With DFT-LDA, we obtain for Ir$_2$CuAl$_4$ [R$\bar{3}$m] (remark: doubtful: it includes the strain energy of another functional's geometry) a formation enthalpy of -0.69 eV per atom.
Calculations on cubic Hf$_3$N$_4$ [I$\bar{4}$3d] (under biaxial strain of -3% in the (110) plane) with HSE06 hybrid DFT yield a theoretical band-gap energy of 1.91 eV. Experimentally, unstrained Hf3N4 (cubic (c-Hf3N4), I-43d) has a band gap of 1.8 eV.
Calculations on stannite Cu2ZnGeS4 [I-42m] with PBEsol+D3 (remark: doubtful: it includes the strain energy of another functional's geometry) yield an energy relative to the ordered I$\bar{4}$ structure of 5.697 meV atom⁻¹.
With r2SCAN meta-GGA, we obtain for Ti3Al3CN5 [P3m1] a mean density of states in a window of roughly ±0.4 eV centred on E$_F$ of 0.188 states/eV per atom.
With r²SCAN+SOC, we obtain for BaCu2SnGe [I4mm] (+1.2% biaxial strain in the (001) plane) a mean density of states in a window of roughly ±0.2 eV centred on E$_F$ of 0.392 states/eV per atom.
Calculations on CsNaCd$_2$Sb$_2$ [P$\bar{3}$m1] (uniaxial strain ∥ [1$\bar{1}$00]: +1.5%) with r2SCAN meta-GGA yield a theoretical band-gap energy of 0.00 eV.
Calculations on CoPdNi [Imm2] with MACE-MPA-0 (machine-learned potential) yield a formation enthalpy of 0.05 eV per atom.
With DFT-LDA, we obtain for CrBiO$_3$ [Pm$\bar{3}$m] (remark: not the ground state) a net magnetic moment μ of 0.58 μ_B/atom. Experiment gives CrBiO3 (C2/c) a saturation moment per atom of 0.01 μB (in a saturating field, approximate weak net moment of antiferromagnet, below 120 K).
Calculations on Sr2La2ZnW2O12 [R-3] with r2SCAN meta-GGA (remark: doubtful) yield a hole effective mass (harmonic mean over directions) of 1.706 m₀.
Calculations on CuNb$_2$Sb$_3$ [P$\bar{4}$m2] with r2SCAN meta-GGA yield a mean density of states in a window of roughly ±0.2 eV centred on E$_F$ of 0.551 states/eV per atom.
With HSE12s, we obtain for B2 CoFe a mean density of states in a window of roughly ±0.2 eV centred on E$_F$ of 0.118 states/eV per atom, a spin polarization near E$_F$ of 98.06 % and a highest spin moment of any atom of 3.451 μ_B. Experimentally, it has an ordered moment of 2.8 μB (for Fe, ordered alloy, approximate, neutron diffraction and magnetization).
Calculations on U$_2$TlSe$_6$ [Immm] (under biaxial strain of +1.2% in the (001) plane) with HSE06 hybrid DFT yield a theoretical band-gap energy of 0.00 eV.